DFT results

[PET-OMat-S+D3(BJ) (machine-learned potential)] rhombohedral Ga3Al2As4Sb (R3m) (remark: without LO-TO splitting): maximum zone-center phonon frequency (no LO-TO splitting) = 368 cm^-1
[PBEsol] orthorhombic Sr2GeO4 (Ama2), (010)-plane biaxial strain: -2%: strain energy = 3.857 meV atom⁻¹, mean in-plane normal stress in the tension-positive convention = -2.003 GPa
[HSE06+D3] trigonal Sr2TeI2 (P-3m1), (0001)-plane biaxial strain: +2%: calculated min. direct gap = 4.179 eV, strain energy = 3.552 meV atom⁻¹, mean in-plane normal stress in the tension-positive convention = 0.688 GPa
[DD-RSH-CAM] trigonal ordered InP0.75As0.25 (P3m1): calculated energy gap = 1.07 eV
[SevenNet-l3i5 (machine-learned potential)] orthorhombic Rh2Ni3 (Immm), -1.5% equibiaxial strain in (100), other strain components zero (remark: without LO-TO splitting): maximum zone-center phonon frequency (no LO-TO splitting) = 255 cm^-1
[PBEsol] rhombohedral ordered InP0.5As0.5 (R3m): cell volume per atom = 26.8 Å3/atom
[HISS] tetragonal TiTaSi (P4/nmm) (remark: without LO-TO splitting): maximum zone-center phonon frequency (no LO-TO splitting) = 410 cm^-1
[PBEsol] monoclinic SrZrGe2O7 (C2): directionally averaged hole effective mass (harmonic mean) = 2.106 mₑ, Hill shear modulus = 47.72 GPa, Hill Young's modulus EH = 125.7 GPa, Poisson's ratio (Voigt–Reuss–Hill average) = 0.317, polycrystalline longitudinal elastic wave velocity vl = 6.120 km s⁻¹
[MACE-MPA-0 (machine-learned potential)] rhombohedral Ti3Mg2 (R-3m), (0001)-plane biaxial strain: -1.6%: cell volume per atom = 18.5 Å3/atom
[r²SCAN+D3(BJ)] AgNCO (Cmcm), -2% biaxial strain in the (100) plane (remark: without LO-TO splitting): maximum zone-center phonon frequency (no LO-TO splitting) = 2181 cm^-1
[PET-OMAD-S (machine-learned potential)] CSi7 (Amm2): bulk modulus K = 100 GPa
[rVV10] SrCdAsI (R-3m), +2% biaxial strain in the (0001) plane, other dimensions held: softest optical mode frequency at q = 0 (negative if unstable) = 24.84 cm^-1